Crystal & Space group & Case & Method & Remark & Result \\
\hline
Si(100)-(2×1), with one F on each dimer atom & - & etch step (*Si)2(*SiF)SiF + H2O(g) → (*Si)2SiF(OH) + *SiHF (H2O breaking the Si-Si dimer bond), 1.18 nm² cell & r²SCAN+rVV10 & not checked against measurements & adsorption energy ΔE$_{ads}$ of the unreacted species (more negative = more strongly bound) -0.53 eV; reaction energy ΔE$_r$ (product relative to isolated reactants) -1.37 eV \\
first transition state in the aqueous cleavage of the Ge-Si bond of Ge(OSiH3)3-SiH3 (a cluster model of SiGe under its native oxide) by OH⁻ & - & 3 further explicit waters, etchant at 1 mol/L, associative path; at this point: Ge-O forms and H transfer & ωB97M-V/SMD//B3LYP-D4 & - & Ge(central)–Si(leaving) Wiberg index 0.91; central Ge atomic charge (IAO) 1.29 e; partial charge on the leaving silicon from intrinsic atomic orbital analysis 0.46 e; Wiberg bond index of the forming Ge–O bond 0.17 \\
the reactant complex of the gas-phase insertion GaF3 + SiF2 → Ga(SiF3)F2 & - & singlet & PBE0-D3(BJ)//ωB97X-D3(BJ) & not checked against measurements & enthalpy relative to the separated reactants at 298 K -95.9 kJ/mol \\
Si–N bond scission by NH$_4$⁺/HF$_2$⁻ in water for the Si(NHSiH$_3$)$_2$F-NHSiH$_3$ cluster model of silicon nitride & - & with 3 extra water molecules treated explicitly, 1 mol L⁻¹ preassembled etchant, via an associative pathway & ωB97M-V/SMD//B3LYP-D4 & this method missed its lab check; ωB97M-V's Si-N barriers are far below those from measured etch rates & Gibbs energy of activation at 25 °C taken as the largest increase from the reactants or any preceding minimum 49.1 kJ/mol; log10 of the Eyring rate constant per bond (s⁻¹) at 25 °C and 1 M preassociated etchant 4.2 \\
amorphous InGaZnO$_4$ & - & O atom (bonded to 2 In, 1 Ga and 1 Zn; 2.73 Å from the defect) at interstitial H (charge -1; as H on metal; nearest metals Zn at 1.7 Å, In at 1.8 Å, Zn at 2.8 Å, In at 2.8 Å and Ga at 2.9 Å) & r2SCAN & such values missed their lab check; a learned potential made the glass; usually not the lowest form at this charge & oxygen-17 quadrupolar coupling C_Q -1.76 MHz; quadrupolar asymmetry 0.78 \\
fluorinated (111) surface of MgO bearing 13.1 bridging F per nm², following replacement of 2.2 O per nm² by 2 F apiece & - & removal of one surface atom as MgF2(g), 0.92 nm² supercell & r²SCAN+rVV10 & not checked against measurements; a rebuilt layer, which a real surface needn't reach; an upper bound & E$_{removal}$ (easiest site found, any ligands from the surface) 3.33 eV \\
otherwise H-covered Si(001)-2×1 with rebonded SB steps & - & reaction AsH3(g) → AsH2* + H* (dissociative adsorption; AsH2 goes to the Si atom and H to the Ge atom) at two neighbouring rebonded atoms at a step's foot (bare Si and bare Ge), 4.73 nm² cell & r²SCAN+rVV10 & - & zero-point vibrational contribution to the activation energy out of the adsorbed precursor state -0.06 eV; zero-point energy correction to the transition-state energy relative to the separated reactants 0.01 eV; zero-point energy correction to the adsorption energy before reaction 0.07 eV; zero-point vibrational energy (ZPVE) correction to the reaction energy of the product relative to the separated reactants 0.05 eV \\
zinc-blende carborundum & - & Pt-for-C substitution & r²SCAN with HSE06 band edges & - & most positive stable charge 2 e; lowest stable charge state q 0.00 e \\
gas-phase dissociation mmp⁺ (rearranged) → CH3OCH2C(O)CH3⁺ + CH3 & - & parent molecule: 1-methoxy-2-methyl-2-propoxyl radical & ωB97M-V//ωB97X-D3(BJ) & not checked against measurements & energy of dissociation at 0 K 3.72 eV \\
amorphous In-Ga-Zn oxide (In:Ga:Zn = 4:1:1) & - & Zn atom (bonded to 4 O; 2.82 Å from the defect) at an O vacancy (charge +2; the missing O was bonded to 3 In and 1 Ga; nearest metals Ga at 2.1 Å, In at 2.5 Å, In at 2.5 Å, In at 2.6 Å and Zn at 2.8 Å) & HSE06 on r²SCAN geometries & such values missed their lab check; a learned potential made the glass & QCC C_Q for Zn-67 29.4 MHz \\
Sr2Pb3 & P4/mbm & r2SCAN structure & LAK & - & (ρ₀λ)_a, constant mean free path 21.0 ×10⁻¹⁶ Ω m²; product of bulk resistivity and electron mean free path for current along c, with constant mean free path 22.3 ×10⁻¹⁶ Ω m²; ρλ product (constant mean free path, from the direction-averaged conductivity) 21.5 ×10⁻¹⁶ Ω m² \\
freestanding HfO$_2$ membrane with (011) faces and 8 cation layers, derived from the polar oIII polymorph (Pca2_1) & - & biaxially strained by +1.5%, bare surfaces, polar axis [001] & r²SCAN on r²SCAN+rVV10 geometries & not checked against measurements; includes the effect of the field from its faces' net charge; it may have no barrier to the lower form; only metastable & surface excess energy per unit area, averaged over both sides and referenced to the equally strained crystal 1.823 J/m^2; relative energy (unstrained monoclinic P21/c bulk taken as zero) 617.8 meV per cation \\
gas-phase dissociation tmeda → (CH3)2NCH2CH2N(CH2)CH3 + H & - & parent molecule: tetramethylethylenediamine & CCSD(T)//ωB97X-D3(BJ) & not checked against measurements & bond strength (BDE, 0 K) 3.90 eV \\
AlMe3 adsorbed on α-quartz SiO2(0001) with 9.7 geminal silanols per nm² & - & associative (non-dissociative) adsorption at 0.70 nm⁻² & HSE06-D3//r²SCAN+rVV10 & the same calculation in r2SCAN+rVV10 missed its lab check; counts from the monomer, though the vapour can be largely dimers & E$_{ad}$ (negative values indicate attraction to the surface) -1.01 eV \\
SnAu$_5$ & R32 & relaxed using the r2SCAN functional & r2SCAN & - & (ρ₀λ)_a, constant mean free path 11.1 ×10⁻¹⁶ Ω m²; product of bulk resistivity and electron mean free path for current along c, with constant mean free path 15.2 ×10⁻¹⁶ Ω m²; ρλ product (constant mean free path, from the direction-averaged conductivity) 12.2 ×10⁻¹⁶ Ω m² \\
OSG (SiCOH) with one methyl group per three Si atoms (modeled as Si$_{30}$C$_{10}$O$_{55}$H$_{30}$) & - & one CH4 molecule, lowest-energy solute site in one amorphous cell, centred 3.06 Å from the nearest atom of the solute-free host, minimum solute–host separation r(H–H) = 2.83 Å & r²SCAN+rVV10 & not checked against measurements; the glass is a bond-switching model & insertion energy (from the gas phase, negative when bound) -0.30 eV; ΔZPE of dissolution 0.03 eV \\
gas-phase dissociative ionization e⁻ + CuCl(NMe3) → Cu(NMe3) + Cl⁺ + 2 e⁻ & - & - & r²SCAN-D4//ωB97X-D3(BJ) & not checked against measurements & thermochemical onset at 0 K 18.06 eV \\
t-HfO$_2$:Y (P42/nmc) with 6.25% Y on the cation sublattice and 1.56% charge-compensating V_O on the O sublattice & - & on a (001) polar-phase template at +2% epitaxial strain, in its own energetically favored orientation, one Hf$_{30}$Y$_2$O$_{63}$ quasirandom configuration & r²SCAN+rVV10 & the tetragonal cell is distorted, and is tetragonal only on average & mean BEC of Y 3.94 e; mean BEC of Hf 5.13 e; mean BEC of O -2.57 e \\
MoO2Br2 adsorbed on Mo(110) precovered with 7.1 CH3 per nm² & - & 1.12 nm² cell & optB88-vdW//rev-vdW-DF2 & the same calculation in rev-vdW-DF2 missed its lab check on clean surfaces & adsorption energy, with more negative values meaning stronger binding -3.05 eV \\
interstitial H in amorphous In-Ga-Zn oxide (In:Ga:Zn = 2:3:1) & - & 174-atom sample no. 7 & r²SCAN + transition-state theory & a learned potential made the glass; the activation energy is too high, to judge by measurements & activation energy of diffusion for the defect in the +1 charge state, 100–400 °C 1.26 eV; log10 of the diffusion prefactor in cm²/s (charge +1, 100 to 400 °C) -1.3 \\
fully oxygen-covered TiN(111), with the O adatoms extending the N sublattice and a third of them carrying H & - & F atom (in C4HF5, which has no bond to the surface; bonded to C; F-C 1.34 Å) of reacted hexafluorobutadiene (split into C4HF5 (with H from the slab, with no bond to the surface) and HF (with H from the slab, with no bond to the surface)), adsorption density 1.08 nm⁻² & PBEsol ΔSCF on r²SCAN+rVV10 geometries & not checked against measurements; an idealized termination; other products may be lower; a charge-transfer final state, so the main line may lie higher & shift in fluorine 1s binding energy, referred to the vacuum level by adding the adsorbate-free surface's work function, from that of C-bonded F lying 1.35 Å from its heavy neighbor in C$_4$F$_6$ vapor -2.91 eV \\
w-CoO(0001) with a bridging OH density of 5.7 × 10¹⁴ cm⁻² (Co native oxide model) & - & reaction pyridine → C5H4N* + H* (by C-H scission), lateral cell area 1.40 nm², under 10 Pa of gas & transition-state theory on r²SCAN+rVV10 & this method missed its lab check on sticking probabilities; a by-product's leaving isn't counted; a lower path may exist; includes a rearrangement of the surface; other bonds change too; the product can fall back, so it assumes a further step that takes 1 s & log10(r$_{net}$ / s⁻¹) per site at 150 °C, competing reactions neglected -5.4; log10(r$_{net}$ / s⁻¹) per site at 250 °C, competing reactions neglected -6.0; log10(r$_{net}$ / s⁻¹) per site at 350 °C, competing reactions neglected -7.1; log10(r$_{net}$ / s⁻¹) per site at 450 °C, competing reactions neglected -7.8 \\
gas-phase ion-pair formation e⁻ + Ga(allyl) → Ga⁺ + allyl⁻ + e⁻ & - & - & PBE0-D3(BJ)//ωB97X-D3(BJ) & not checked against measurements & thermochemical onset at 0 K 7.87 eV \\
amorphous mixed oxide of indium, gallium and zinc in the atomic proportions 1:4:1 & - & H atom (of a hydroxyl; nearest O at 0.969 and 2.13 Å; its O has Ga at 1.86 Å (which has 4 O), Zn at 2.02 Å (5 O)) at interstitial H (charge +1; as a hydroxyl; nearest metals Ga at 2.3 Å, Zn at 2.5 Å, Ga at 2.5 Å, Ga at 2.5 Å and Zn at 2.8 Å) & LAK on r²SCAN geometries & such values missed their lab check, which had only other elements; a learned potential made the glass & C_Q (e²qQ/h) of ²H 0.286 MHz; quadrupolar asymmetry 0.07 \\